hexagonal NaNbO₂ (space group No. 194), absolute temperature 300 K
functional: DFT-r2SCAN
lattice thermal conductivity (a): 42 W/(m K)
lattice thermal conductivity (b): 42 W/(m K)
lattice thermal conductivity (c): 8.7 W/(m K)

monoclinic MnPtPaO₆ (space group No. 15), absolute temperature 600 K
functional: DFT-r2SCAN
cubic forces at classical thermal displacements percent of harmonic: 21
four phonon percent of heat carrying phonons scattering: 6
tunnelling percent of conductivity: 17

monoclinic CaAu₂F₁₂ (space group No. 5)
functional: r2SCAN and r2SCAN+rVV10
highest polar longitudinal frequency: 677 cm-1

Ag5(PO4)Se (space group P4/nmm), holes
functional: r2SCAN+SOC
remark: The undoped crystal's own electrons and holes change the coefficient by 10 μV/K or more up to 10¹⁸ per cm³ at 600 K and up to 10¹⁹ at 900 K, and the second set's often at heavier doping and lower temperature too. Those values hang on the gap, and on giving electrons and holes the same relaxation time. r2SCAN usually makes a gap too narrow. HSE06 gives these bands a gap of 1.34 eV
Seebeck coefficient at 600 K (doping 1e+18 per cm³): 611 μV/K
Seebeck coefficient at 600 K (doping 1e+19 per cm³): 470 μV/K
Seebeck coefficient at 600 K (doping 1e+20 per cm³): 277 μV/K
Seebeck coefficient at 600 K (doping 1e+21 per cm³): 110 μV/K

tetragonal SrMg₃SiN₄ (space group No. 88)
functional: DFT-r2SCAN
mean longitudinal polar phonon: 51 meV

Rb6HgSe4 (space group P63mc)
functional: r2SCAN+rVV10 and r2SCAN
largest longitudinal e: 0.41 C/m²
largest longitudinal d: 42.6 pC/N
largest shear d: 44.9 pC/N
size of hydrostatic d: 12.7 pC/N
largest longitudinal g: 467 mV m/N
largest thickness coupling k2: 10.6 %

monoclinic Ba₂YCu₅S₆ (space group No. 12)
functional: r2SCAN+SOC
remark: The undoped crystal's own electrons and holes change the coefficient by 10 μV/K or more up to 10¹⁸ per cm³ at 900 K, and the second set's often at heavier doping and lower temperature too. Those values hang on the gap, and on giving electrons and holes the same relaxation time. r2SCAN usually makes a gap too narrow. HSE06 gives these bands a gap of 1.83 eV
undoped Seebeck coefficient (best conducting, 600 K): -328 μV/K
undoped Seebeck coefficient (best conducting, 900 K): -304 μV/K
undoped Seebeck coefficient (second, 600 K): -709 μV/K
undoped Seebeck coefficient (second, 900 K): -554 μV/K
undoped Seebeck coefficient (third, 600 K): 872 μV/K
undoped Seebeck coefficient (third, 900 K): 452 μV/K

trigonal Rh₃Zn₂Sn (space group No. 164)
functional: PBEsol+SOC
electron phonon coupling lambda: 0.07
three lowest branches share of lambda: 32 %
superconducting temperature: 0.00 K
superconducting temperature anisotropic: 0.00 K
Sommerfeld coefficient with phonon enhancement: 4.1 mJ/(K² mol of formula units)
states of both spins at Fermi level: 0.27 per eV per atom

RbCrO3Cl (space group P21/c)
functional: DFT-r2SCAN
vibrational free energy (50 K): 58 meV/atom
vibrational free energy (100 K): 53 meV/atom
vibrational free energy (200 K): 32 meV/atom
vibrational free energy (298 K): 4 meV/atom
vibrational free energy (600 K): -122 meV/atom
vibrational free energy (1000 K): -343 meV/atom

ilmenite NaSbO₃, absolute temperature 600 K
functional: DFT-r2SCAN
cubic forces at classical thermal displacements percent of harmonic: 19
four phonon percent of heat carrying phonons scattering: 14
tunnelling percent of conductivity: 8

trigonal Ca₃P₆O₆N₈ (space group No. 147)
functional: DFT-r2SCAN
nearest neighbours (P–O): 1.52 Å
nearest neighbours (P–N): 1.59 Å
nearest neighbours (Ca–O): 2.53 Å

orthorhombic Gd₃FeO₆ (space group No. 36), absolute temperature 300 K
functional: r2SCAN+U
lattice thermal conductivity within one 100 nm grain (a): 2.7 W/(m K)
lattice thermal conductivity within one 100 nm grain (b): 2.4 W/(m K)
lattice thermal conductivity within one 100 nm grain (c): 3.7 W/(m K)